Computed values

Calculations on the etch step (*O)3SiH + HF(g) + H2O(g) → (*O)3SiF + H2(g) + H2O(g) (HF replacing H, with H2O as the proton's relay) on low-cristobalite SiO₂(101) carrying 4.9 single silanol (≡Si–OH) sites per nm² (1.63 nm² surface cell) with r2SCAN+rVV10 yield a zero-point correction to the activation barrier (from the adsorbed state) of -0.02 eV, a zero-point correction to the transition-state energy (relative to the separated reactants) of 0.17 eV, a zero-point correction to the co-adsorption energy of both molecules before reaction of 0.19 eV and a zero-point correction to the reaction energy (from the separated reactants to the separated products) of -0.14 eV.
With r2SCAN+rVV10, we obtain for the reaction BH2* + H* → BH* + H2(g) (elimination from an adsorbed fragment; the group's H leaves with the other site's H, and its B atom bonds to that site) at two bonded surface atoms (Si-BH2 and Si-H) on otherwise hydrogen-terminated Si(110) surface (1.25 nm² supercell) (remark: an unconfirmed saddle) a zero-point correction to the activation barrier of -0.11 eV.